Computed values

At the HSE12s level, PtCu3 (I4/mmm) shows a density of states within about 0.4 eV of the Fermi level of 0.225 states/eV per atom.
According to r2SCAN, the Zr_Nb defect in Rh5NbMg4 (P4/mmm) (1-in-4 replacement) has a density of states within about 0.4 eV of the Fermi level of 0.493 states/eV per atom.
At the r2SCAN level, the (001) surface of InGa2AlS6 (C2/c) (12.4 Å film) shows a surface energy of 0.49 J/m².
At the HSE06 level, C substituting for N (site 1 of 6) in Sn2GeSi3N8 (Cm) (1 in 16) shows a calculated widest gap near the Fermi level of 1.188 eV, a calculated gap between filled and empty levels of 0.635 eV, a net spin moment of the cell of 1 μB and a largest spin moment on one atom of 0.302 μB.
At the PBEsol+DMFT level, a (100)-oriented RuCoYGe2 surface (I-4m2) (8.1-Å-thick slab) shows a largest lasting moment of a d shell in the paramagnet of 0.400 μB, a largest instantaneous moment of a d shell of 1.475 μB and a mass enhancement of the quasiparticles of 1.309.
According to rev-vdW-DF2, ZrSe2I2 (P-1) (remark: doubtful) has a mean electron mass of 1.45 electron masses.
At the HSE06 level, B5N4P (Imm2) shows a calculated widest gap near the Fermi level of 1.360 eV and a calculated gap between filled and empty levels of 1.360 eV.
At the PBEsol level, a (110)-oriented ZrScP2 surface (P4/mmm) (10.5-Å-thick slab) shows a surface energy of 0.87 J/m².
At the r2SCAN level, a (11-20)-oriented ZnRh2Ba surface (R3m) (8.7-Å-thick slab) shows a density of states within about 0.2 eV of the Fermi level of 0.961 states/eV per atom.
According to PBEsol, a neutral I interstitial in Sc7NiI12 (R-3) (40-atom cell) has a net spin moment of the cell of 1 μB and a largest spin moment on one atom of 0.236 μB.
According to PBEsol, a (010)-oriented Al3Ga3Zn2 surface (Immm) (9.9-Å-thick slab) has a work function of 4.43 eV.
According to PBEsol, a (11-20)-oriented ZrHfO surface (P3m1) (8.1-Å-thick slab) has a work function of 3.10 eV.
At the r2SCAN level, the neutral Te_i defect in La2AsTe (P4/mmm) (relative to the pure elements, supercell of 32 atoms) shows a defect formation energy of 1.04 eV.
At the HSE06 level, a (010)-oriented Ga4InP4As surface (Cm) (3.9-Å-thick slab) shows a calculated band gap of 2.53 eV.
According to optB88-vdW, Pd7Cu (Fm-3m) (remark: doubtful) has a density of states within about 0.4 eV of the Fermi level of 1.387 states/eV per atom.
According to MACE-MPA-0 (machine-learned potential), the W_Al defect in L21 AlFeCo2 (1-in-8 replacement) has a substitution energy of 1.97 eV.
At the rVV10 level, the neutral v_Mo defect in MoTaS3Se (P-3m1) (supercell of 36 atoms) shows a density of states within about 0.4 eV of the Fermi level of 0.403 states/eV per atom.
At the r2SCAN+rVV10 level, a (110)-oriented PdSrTe surface (I41md) (14.1-Å-thick slab) shows an ionization potential of 3.80 eV.
At the LDA level, the Ta_Hf defect in HfAg2RbCsSe4 (P2) (1-in-4 replacement) (remark: doubtful: the moment doesn't fit the electron count, so bands are partly filled on this k-mesh) shows a net spin moment of the cell of 0.740 μB and a largest spin moment on one atom of 0.396 μB.
At the r2SCAN level, a (10-10)-oriented Fe3Zr2Si surface (P63/mmc) (12.8-Å-thick slab) shows a work function of 3.87 eV.
At the vdW-DF3-opt1 level, a (100)-oriented surface of barite (BaSO4) (4.4-Å-thick slab) shows a calculated smallest direct gap of 4.999 eV.
At the HISS+SOC level, Bi3ScSe6 (P21/m) shows a calculated smallest direct gap of 0.886 eV.
At the HSE06 level, Sc substituting for Ti in ilmenite NiTiO3 (R-3) (1 in 8) (remark: not the ground state) shows a calculated widest gap near the Fermi level of 3.399 eV, a calculated gap between filled and empty levels of 0.000 eV, a net spin moment of the cell of 15 μB and a largest spin moment on one atom of 1.709 μB.
According to HSE06, the Br_F defect in LaSF (P4/nmm) (12.5% Br doping) has a lattice constant a of 4.079 Å, a lattice constant c of 7.215 Å, a mean distance from the doped site to its 12 nearest neighbours of 3.047 Å and a change in volume per atom of 5.330 %.